Simulation summary

With r²SCAN+SOC, we obtain for ordered Ba0.5Sr1.5Si in Pmc2_1 (remark: The undoped crystal's own electrons and holes change the coefficient by 10 μV/K or more up to 10¹⁹ per cm³ at 600 K and up to 10²⁰ at 900 K, and the second set's often at heavier doping and lower temperature too. Those values, of which some even have their sign reversed, hang on the gap, and on giving electrons and holes the same relaxation time. r2SCAN usually makes a gap too narrow. HSE06 gives these bands a gap of 0.56 eV) an intrinsic Seebeck coefficient at 300 K of -93 uV/K, an intrinsic Seebeck coefficient at 600 K of -101 uV/K and an intrinsic Seebeck coefficient at 900 K of -134 uV/K.

With HSE06+SOC, we obtain for BaSn2S3 in P2_1/m an undoped thermopower at 900 K with ∇T along the direction of best electrical conduction of -704 uV/K, a thermoelectric power of the undoped crystal along its second-best conducting axis at 900 K of 835 uV/K and a 900 K undoped thermopower along the axis of third-highest σ of 872 uV/K.

Calculations on CdIn2Se4 in I-42m with r²SCAN+SOC yield an intrinsic Seebeck coefficient at 600 K of -679 uV/K and an intrinsic Seebeck coefficient at 900 K of -449 uV/K.

Calculations on CuAu-ordered CuInS2 with r²SCAN+SOC (remark: The undoped crystal's own electrons and holes change the coefficient by 10 μV/K or more up to 10¹⁹ per cm³ at 600 K and up to 10²⁰ at 900 K, and the second set's often at heavier doping and lower temperature too. Those values, of which some even have their sign reversed, hang on the gap, and on giving electrons and holes the same relaxation time. r2SCAN usually makes a gap too narrow. HSE06 gives these bands a gap of 1.12 eV) yield an undoped thermopower at 300 K with ∇T along a of -381 uV/K, an undoped thermopower at 600 K with ∇T along a of -171 uV/K, an undoped thermopower at 900 K with ∇T along a of -107 uV/K, an intrinsic S_cc(300 K) of -423 uV/K, an intrinsic S_cc(600 K) of -202 uV/K and an intrinsic S_cc(900 K) of -140 uV/K.

With HSE06+SOC, we obtain for AuSbTe in C2/c an intrinsic Seebeck coefficient at 300 K of 19 uV/K, an intrinsic Seebeck coefficient at 600 K of -60 uV/K and an intrinsic Seebeck coefficient at 900 K of -79 uV/K.

With r²SCAN+SOC, we obtain for Sr3In2O6 in I4/mmm an undoped thermopower at 900 K with ∇T along a of -304 uV/K and an intrinsic S_cc(900 K) of -878 uV/K.

With r²SCAN+SOC, we obtain for Al2Se5 in C2/m an undoped thermopower at 900 K with ∇T along the direction of best electrical conduction of -577 uV/K, a thermoelectric power of the undoped crystal along its second-best conducting axis at 900 K of -100 uV/K and a 900 K undoped thermopower along the axis of third-highest σ of 343 uV/K.

With HSE06+SOC, we obtain for Ga2GeSe in I-42d an undoped thermopower at 900 K with ∇T along a of -467 uV/K and an intrinsic S_cc(900 K) of -477 uV/K.